First-principles data

Within r2SCAN+rVV10, Cu2BeSiS4 (space group I-4, tetragonal) is found to have a theoretical density of 3.70 g cm⁻³, an energy above the lowest-energy combination of other phases of -17 meV per atom and a cohesive energy per atom of 4.40 eV atom⁻¹.
Within r2SCAN meta-GGA, BiAlO3 (space group I4/m, tetragonal) is found to have a net magnetization of 0.00 Bohr magnetons per atom.
Within r2SCAN+rVV10, ZrHgSiTe (space group P4/nmm) is found to have a net magnetization of 0.00 Bohr magnetons per atom.
Within r2SCAN+U, RbK6Mo3O13 (space group P-1, triclinic) (remark: the magnetic order is undecided) is found to have a largest atomic magnetic moment of 0.92 μB, a saturation magnetic polarisation J_s of 0.03 T and an energy of the lowest non-ferromagnetic order relative to the ferromagnetic state of 0.0 meV per magnetic atom.
La7Cu6RhO21 (space group P-1) was studied in r2SCAN meta-GGA, where its theoretical density equals 7.28 g cm⁻³, its energy above the lowest-energy combination of other phases equals 5 meV per atom and its cohesive energy per atom equals 5.59 eV atom⁻¹.
Within r2SCAN meta-GGA, KBa3TaO6 (space group R-3c, rhombohedral) is found to have a B_0 of 84 GPa.
The (10-14) surface of GaAl(BO3)2 (space group R-3) was studied in r2SCAN meta-GGA, where its γ_surf equals 0.96 J m⁻².
Within r2SCAN+rVV10, GaAl4Se8 (space group F-43m, cubic) is found to have a G-modulus of 16 GPa and a Young's modulus of 43 GPa.